We ran DFT (PBE) on CsOsSn4 (I4/mcm) and found that its theoretical density is 6.72 g/cm^3, its energy of cohesion is 3.64 eV per atom and its DOS at the Fermi level is 1.02 per eV per atom.